Simulation summary

As substituting for Si in diamond cubic Si in Fd-3m (1 in 32) was studied in revPBE, where its substitution energy equals 0.5 eV.
Hg_Ga in GaAlO3 in #148 (1 of 8 replaced) was studied in r²SCAN, where its substitution energy equals 7.0 eV.
Within PBE+D3(BJ), N_S (site 1 of 3) in Sn2PtS6 in #164 (1 of 24 replaced) is found to have a substitution energy of 3.4 eV.
P_C (next to 4 Si) in WSiC2 in #156 ((0001) biaxial strain ε_∥ = -0.5% (ordered-cell indexing), 1 of 16 sublattice sites) was studied in GGA-PBEsol, where its substitution energy equals 1.0 eV.
As substituting for Se in ZrTiS3Se in P3m1 (1 in 4) was studied in LDA (remark: doubtful: it includes the strain energy of another functional's geometry), where its substitution energy equals 1.8 eV.
Within PBE+D3, Zn_Li in LiB4Ge in #47 (1 of 4 replaced) (remark: doubtful: it includes the strain energy of another functional's geometry) is found to have a substitution energy of 1.1 eV.
Ti_Ta in TaWMo in #107 (1 of 9 replaced) was studied in LDA (remark: doubtful: it includes the strain energy of another functional's geometry), where its substitution energy equals -0.1 eV.
Within r²SCAN, Ti_Nb in NbPt2Si3 in #26 (1 of 4 replaced) is found to have a substitution energy of 0.2 eV.
Within SevenNet-l3i5 (machine-learned potential), Co_Pt in Ir7Pt in #65 (1 of 4 replaced) is found to have a substitution energy of -0.6 eV.
Within r²SCAN, Ti_Sc (site 3 of 3) in Sc3Zn2InO8 in #8 (1 of 6 replaced) is found to have a substitution energy of 1.6 eV.
Hg_Tl in L12 LaTl3 in #221 (1 of 24 replaced) was studied in PET-MAD-S 1.6 (machine-learned potential), where its substitution energy equals 0.1 eV.
Within PET-MAD-S 1.6 (machine-learned potential), Br_Se (next to 2 Sn and 1 Ti) in TiSn3S6Se2 in #8 (1 of 4 replaced) is found to have a substitution energy of -0.9 eV.